| Crystal | Symmetry | System | Method | Remark | ΔE_sub [eV] |
|---|---|---|---|---|---|
| Ga₃InSSe₃ | - | Si at the Ga position (Si_Ga) (next to 1 In, 1 S and 2 Se) in a sheet, on 1 of 12 sublattice sites | PBEsol | doubtful | 1.5 |
| CaY₃ | P6₃/mmc, No. 194 | Hf at the Ca position (Hf_Ca), on 1 of 6 sublattice sites | HSE06 | doubtful: it includes the strain energy of another functional's geometry | -0.4 |